Computed values

scalar-relativistic ωB97M-V run on free pair of neutral magnesium and titanium atoms, lowest state found, referenced to the free atoms (remark: not checked against measurements) finished: interaction energy at a separation of 1.6 Å = 7.901 eV, interaction energy at a separation of 1.8 Å = 4.497 eV, interaction energy at a separation of 2 Å = 2.540 eV, interaction energy at a separation of 2.2 Å = 1.373 eV, interaction energy at a separation of 2.4 Å = 0.730 eV, interaction energy at a separation of 2.6 Å = 0.417 eV
scalar-relativistic MP2 run on free pair of neutral oxygen and tungsten atoms, lowest state found, referenced to the free atoms (remark: not checked against measurements) finished: interaction energy at a separation of 0.6 Å = 468.0 eV, interaction energy at a separation of 0.7 Å = 257.4 eV
scalar-relativistic LDA run on an isolated pair of neutral Cl and Au atoms, lowest electronic state found, relative to the separate atoms (remark: not checked against measurements) finished: interaction energy at a separation of 0.7 Å = 616.8 eV, interaction energy at a separation of 0.8 Å = 367.7 eV, interaction energy at a separation of 0.9 Å = 221.0 eV, interaction energy at a separation of 1 Å = 135.1 eV, interaction energy at a separation of 1.1 Å = 83.72 eV, interaction energy at a separation of 1.2 Å = 51.87 eV
scalar-relativistic ωB97M-V run on free pair of neutral fluorine and tungsten atoms, lowest state found, referenced to the free atoms (remark: not checked against measurements) finished: interaction energy at a separation of 0.2 Å = 10381.1 eV, interaction energy at a separation of 0.25 Å = 6369.7 eV, interaction energy at a separation of 0.3 Å = 4114.8 eV, interaction energy at a separation of 0.35 Å = 2731.0 eV, interaction energy at a separation of 0.4 Å = 1878.0 eV, interaction energy at a separation of 0.45 Å = 1333.4 eV
scalar-relativistic PBE0 run on free pair of neutral hydrogen and nitrogen atoms, lowest state found, referenced to the free atoms (remark: not checked against measurements) finished: interaction energy at a separation of 0.25 Å = 140.2 eV, interaction energy at a separation of 0.3 Å = 94.72 eV, interaction energy at a separation of 0.35 Å = 64.58 eV, interaction energy at a separation of 0.4 Å = 44.03 eV, interaction energy at a separation of 0.45 Å = 29.74 eV, interaction energy at a separation of 0.5 Å = 19.68 eV
scalar-relativistic PBE0 run on free pair of neutral niobium and rhodium atoms, lowest state found, referenced to the free atoms (remark: not checked against measurements) finished: interaction energy at a separation of 0.3 Å = 10894.4 eV, interaction energy at a separation of 0.35 Å = 7450.3 eV, interaction energy at a separation of 0.4 Å = 5226.3 eV, interaction energy at a separation of 0.45 Å = 3672.5 eV, interaction energy at a separation of 0.5 Å = 2663.5 eV, interaction energy at a separation of 0.6 Å = 1511.1 eV
scalar-relativistic LDA run on an isolated pair of neutral Ni and Cd atoms, lowest electronic state found, relative to the separate atoms (remark: not checked against measurements) finished: interaction energy at a separation of 1.3 Å = 36.20 eV, interaction energy at a separation of 1.4 Å = 22.27 eV, interaction energy at a separation of 1.5 Å = 13.40 eV, interaction energy at a separation of 1.6 Å = 7.755 eV, interaction energy at a separation of 1.8 Å = 1.939 eV, interaction energy at a separation of 2 Å = 0.121 eV
scalar-relativistic ωB97M-V run on free pair of neutral aluminum and xenon atoms, lowest state found, referenced to the free atoms (remark: not checked against measurements) finished: interaction energy at a separation of 2 Å = 4.908 eV, interaction energy at a separation of 2.2 Å = 2.591 eV, interaction energy at a separation of 2.4 Å = 1.374 eV, interaction energy at a separation of 2.6 Å = 0.713 eV, interaction energy at a separation of 2.8 Å = 0.348 eV, interaction energy at a separation of 3 Å = 0.147 eV
scalar-relativistic r2SCAN run on an isolated pair of neutral K and Pd atoms, lowest electronic state found, relative to the separate atoms (remark: not checked against measurements) finished: interaction energy at a separation of 2 Å = -0.409 eV, interaction energy at a separation of 2.2 Å = -1.109 eV
scalar-relativistic LDA run on free pair of neutral palladium and silver atoms, lowest state found, referenced to the free atoms (remark: not checked against measurements) finished: interaction energy at a separation of 0.8 Å = 580.3 eV, interaction energy at a separation of 0.9 Å = 353.0 eV, interaction energy at a separation of 1 Å = 224.6 eV, interaction energy at a separation of 1.1 Å = 144.6 eV, interaction energy at a separation of 1.2 Å = 93.48 eV, interaction energy at a separation of 1.3 Å = 59.66 eV
scalar-relativistic CCSD(T) run on free pair of neutral nitrogen and arsenic atoms, lowest state found, referenced to the free atoms (remark: not checked against measurements) finished: interaction energy at a separation of 0.125 Å = 10920.7 eV, interaction energy at a separation of 0.15 Å = 7858.4 eV, interaction energy at a separation of 0.2 Å = 4477.8 eV, interaction energy at a separation of 0.25 Å = 2833.2 eV, interaction energy at a separation of 0.3 Å = 1931.7 eV, interaction energy at a separation of 0.35 Å = 1326.1 eV
scalar-relativistic ωB97M-V run on free pair of neutral barium and lanthanum atoms, lowest state found, referenced to the free atoms (remark: not checked against measurements) finished: interaction energy at a separation of 0.35 Å = 11019.3 eV, interaction energy at a separation of 0.4 Å = 7591.5 eV, interaction energy at a separation of 0.45 Å = 5409.7 eV, interaction energy at a separation of 0.5 Å = 3834.1 eV, interaction energy at a separation of 0.6 Å = 2094.4 eV, interaction energy at a separation of 0.7 Å = 1271.4 eV
scalar-relativistic MP2 run on free pair of neutral magnesium and mercury atoms, lowest state found, referenced to the free atoms (remark: not checked against measurements) finished: interaction energy at a separation of 2 Å = 3.060 eV, interaction energy at a separation of 2.2 Å = 1.508 eV, interaction energy at a separation of 2.4 Å = 0.720 eV, interaction energy at a separation of 2.6 Å = 0.322 eV, interaction energy at a separation of 2.8 Å = 0.121 eV, interaction energy at a separation of 3 Å = 0.021 eV
scalar-relativistic Hartree-Fock run on free pair of neutral boron and technetium atoms, lowest state found, referenced to the free atoms (remark: not checked against measurements) finished: interaction energy at a separation of 0.125 Å = 9921.1 eV, interaction energy at a separation of 0.15 Å = 7171.6 eV, interaction energy at a separation of 0.2 Å = 4211.1 eV, interaction energy at a separation of 0.25 Å = 2730.2 eV, interaction energy at a separation of 0.3 Å = 1823.9 eV, interaction energy at a separation of 0.35 Å = 1246.1 eV
scalar-relativistic PBE0 run on free pair of neutral potassium and zirconium atoms, lowest state found, referenced to the free atoms (remark: not checked against measurements) finished: interaction energy at a separation of 0.6 Å = 802.1 eV, interaction energy at a separation of 0.7 Å = 499.1 eV, interaction energy at a separation of 0.8 Å = 318.3 eV, interaction energy at a separation of 0.9 Å = 203.8 eV, interaction energy at a separation of 1 Å = 133.3 eV, interaction energy at a separation of 1.1 Å = 89.48 eV
scalar-relativistic r2SCAN run on free pair of neutral bromine and antimony atoms, lowest state found, referenced to the free atoms (remark: not checked against measurements) finished: interaction energy at a separation of 0.7 Å = 891.4 eV, interaction energy at a separation of 0.8 Å = 543.2 eV, interaction energy at a separation of 0.9 Å = 334.2 eV, interaction energy at a separation of 1 Å = 211.9 eV, interaction energy at a separation of 1.1 Å = 138.5 eV, interaction energy at a separation of 1.2 Å = 92.42 eV
scalar-relativistic ωB97M-V run on free pair of neutral rubidium and technetium atoms, lowest state found, referenced to the free atoms (remark: not checked against measurements) finished: interaction energy at a separation of 0.3 Å = 9773.2 eV, interaction energy at a separation of 0.4 Å = 4636.4 eV, interaction energy at a separation of 0.45 Å = 3320.4 eV, interaction energy at a separation of 0.5 Å = 2367.2 eV, interaction energy at a separation of 0.6 Å = 1299.9 eV, interaction energy at a separation of 0.7 Å = 778.2 eV
scalar-relativistic PBE0 run on free pair of neutral phosphorus and thallium atoms, lowest state found, referenced to the free atoms (remark: not checked against measurements; lacks spin-orbit coupling, which matters here) finished: interaction energy at a separation of 1 Å = 139.8 eV, interaction energy at a separation of 1.1 Å = 89.26 eV, interaction energy at a separation of 1.2 Å = 57.82 eV, interaction energy at a separation of 1.3 Å = 37.63 eV, interaction energy at a separation of 1.4 Å = 24.33 eV, interaction energy at a separation of 1.5 Å = 15.45 eV
scalar-relativistic PBE0 run on free pair of neutral sulfur and silver atoms, lowest state found, referenced to the free atoms (remark: not checked against measurements) finished: interaction energy at a separation of 0.6 Å = 793.0 eV, interaction energy at a separation of 0.7 Å = 482.9 eV, interaction energy at a separation of 0.8 Å = 289.9 eV, interaction energy at a separation of 0.9 Å = 173.6 eV, interaction energy at a separation of 1 Å = 106.2 eV, interaction energy at a separation of 1.1 Å = 66.34 eV
scalar-relativistic ωB97M-V run on free pair of neutral fluorine and aluminum atoms, lowest state found, referenced to the free atoms (remark: not checked against measurements) finished: interaction energy at a separation of 1.4 Å = -5.548 eV
scalar-relativistic ωB97M-V run on free pair of neutral hydrogen and rubidium atoms, lowest state found, referenced to the free atoms (remark: not checked against measurements) finished: interaction energy at a separation of 2 Å = -1.609 eV
scalar-relativistic CCSD(T) run on free pair of neutral manganese and cadmium atoms, lowest state found, referenced to the free atoms (remark: not checked against measurements) finished: interaction energy at a separation of 0.7 Å = 584.1 eV, interaction energy at a separation of 0.8 Å = 348.0 eV, interaction energy at a separation of 0.9 Å = 218.7 eV, interaction energy at a separation of 1 Å = 142.8 eV, interaction energy at a separation of 1.1 Å = 96.02 eV, interaction energy at a separation of 1.3 Å = 44.68 eV
scalar-relativistic ωB97M-V run on free pair of neutral boron and lanthanum atoms, lowest state found, referenced to the free atoms (remark: not checked against measurements) finished: interaction energy at a separation of 0.15 Å = 9261.6 eV, interaction energy at a separation of 0.2 Å = 5347.2 eV, interaction energy at a separation of 0.25 Å = 3307.0 eV, interaction energy at a separation of 0.3 Å = 2175.3 eV, interaction energy at a separation of 0.35 Å = 1511.3 eV, interaction energy at a separation of 0.4 Å = 1091.8 eV
scalar-relativistic MP2 run on free pair of neutral strontium and ruthenium atoms, lowest state found, referenced to the free atoms (remark: not checked against measurements; less sure, as one determinant describes the pair poorly) finished: interaction energy at a separation of 2.2 Å = -1.036 eV